First-principles data

Q: What does r²SCAN give for P on Si's site near Si on Ni's site in dinickel silicide (Pnma) (replacing one 4c Ni atom whose nearest neighbor is Si at 2.32 Å)?
A: The off-site displacement of P relative to the nearest Si site of the defect-free lattice is 0.25 Å.